{"compound": "L10 PtZn", "space_group": "P4/mmm, #123", "method": "r2SCAN", "density [g/cm³]": 15.29, "energy above competing phases [meV/atom]": -79, "cohesive energy [eV/atom]": 4.21, "states at Fermi level [per eV per atom]": 0.21}
{"compound": "Ta3ReSb12O32", "space_group": "P1, #1", "method": "r2SCAN", "density [g/cm³]": 7.04, "energy above competing phases [meV/atom]": 13, "cohesive energy [eV/atom]": 4.99}
{"compound": "Te20O41", "space_group": "P1, #1", "method": "r2SCAN", "density [g/cm³]": 5.48, "energy above competing phases [meV/atom]": 39, "cohesive energy [eV/atom]": 3.67}
{"compound": "Ca15ThSn16O48", "space_group": "R3, #146", "method": "B3LYP", "density [g/cm³]": 5.22}
{"compound": "Sc2ZrCo", "space_group": "Pnma, #62", "method": "r2SCAN", "density [g/cm³]": 4.95, "energy above competing phases [meV/atom]": 52, "cohesive energy [eV/atom]": 4.73, "states at Fermi level [per eV per atom]": 1.01}
{"compound": "NiPbBi2", "space_group": "Pnma, #62", "method": "r2SCAN", "density [g/cm³]": 10.49, "energy above competing phases [meV/atom]": -23, "cohesive energy [eV/atom]": 3.04, "states at Fermi level [per eV per atom]": 0.38}
{"compound": "Sr3RhPt2Sn3", "space_group": "P-62m, #189", "method": "r2SCAN", "density [g/cm³]": 8.58, "energy above competing phases [meV/atom]": 34, "cohesive energy [eV/atom]": 4.36, "states at Fermi level [per eV per atom]": 0.33}
{"compound": "Cu24Al7Sb", "space_group": "Imm2, #44", "method": "r2SCAN", "density [g/cm³]": 7.72, "energy above competing phases [meV/atom]": 21, "cohesive energy [eV/atom]": 3.94, "states at Fermi level [per eV per atom]": 0.30}
{"compound": "Zr3Te2", "space_group": "I4/mmm", "method": "rev-vdW-DF2", "density [g/cm³]": 6.99, "energy above competing phases [meV/atom]": 53, "states at Fermi level [per eV per atom]": 0.56}
{"compound": "ScOF", "space_group": "P4/mmm, #123", "method": "r2SCAN+rVV10", "density [g/cm³]": 3.64, "energy above competing phases [meV/atom]": 181, "cohesive energy [eV/atom]": 6.60}
{"compound": "Ta4Mo3PtC6", "space_group": "P-6m2, #187", "method": "r2SCAN", "density [g/cm³]": 13.02, "energy above competing phases [meV/atom]": 94, "cohesive energy [eV/atom]": 7.52, "states at Fermi level [per eV per atom]": 0.41}
{"compound": "Sc6WN8", "space_group": "Fmm2, #42", "method": "r2SCAN", "density [g/cm³]": 5.29, "energy above competing phases [meV/atom]": 48, "cohesive energy [eV/atom]": 6.48}